[r2SCAN+U+rVV10] Cs3Co2Cl8 in R-3m: net magnetic moment μ = 0.00 μB/atom
[r2SCAN+U] SrCu2GaF8 in P-1: principal component of the electric field gradient at the strontium site = 9.69 ×10²¹ V/m², EFG asymmetry parameter η at the Sr site = 0.56, abs(CQ) for Sr = 71.4 MHz, highest NQR transition frequency for Sr = 11.6 MHz, principal component of the electric field gradient at the copper site = 5.67 ×10²¹ V/m², EFG asymmetry parameter η at the Cu site = 0.83
[r2SCAN meta-GGA] Hf5Ru6Al in Immm: formation energy per atom = -0.86 eV/atom
[r2SCAN meta-GGA] La2H4Se in R-3m: stiffness coefficient c11 = 153 GPa, stiffness coefficient c12 = 42.2 GPa, stiffness coefficient c13 = 30.1 GPa, stiffness coefficient c33 = 136 GPa, stiffness coefficient c44 = 33.2 GPa, stiffness coefficient c14 = 2.4 GPa
[r2SCAN meta-GGA] SrCaPtAg in Amm2: absorptive part of the interband relative permittivity at 3 eV = 8.1, absorptive part of the interband relative permittivity at 5 eV = 3.5
[r2SCAN+rVV10] LiCe2I6 in P-1: DOS effective mass md* of the conduction band = 14 m₀, CB effective density of states at 300 K = 1.3e+21 cm⁻³, energy offset of the next same-spin conduction band = 0.00 eV, opposite-spin CB edge relative to the overall CB minimum = 0.33 eV, DOS effective mass m*_DOS (holes) = 11 m₀, effective density of states in the valence band at 300 K = 8.9e+20 cm⁻³
[r2SCAN meta-GGA] MoRh2Pt4 in C2/m: ε′(633 nm) = -24, ε2 at 633 nm = 44
[r2SCAN meta-GGA] Ti3Ni4 in R-3: elastic shear modulus = 40.2 GPa, E = 112 GPa, ν = 0.40, crystallographic density Dx = 6.99 g/cc, bulk modulus −V(∂P/∂V) = 181 GPa, universal elastic anisotropy (AU) = 1.4
[r2SCAN meta-GGA] KNa2PbF8 in P2/m: average volume per atom = 16.1 Å^3/atom
[r2SCAN meta-GGA] MgPdAg in Cm: average Bader charge of Mg = 1.57 e, average Bader charge of Pd = -1.07 e, average Bader charge of Ag = -0.50 e
[r2SCAN+U] BaMg30FeO32 in P4/mmm: average Bader charge of Ba = 1.36 e, average Bader charge of Mg = 1.74 e, average Bader charge of Fe = 1.38 e, average Bader charge of O = -1.72 e
[r2SCAN meta-GGA] Ba3Pt2Au3 in Cmcm: minimum Pt–Au interatomic distance = 2.72 Å, minimum Ba–Au interatomic distance = 3.31 Å, minimum Ba–Pt interatomic distance = 3.33 Å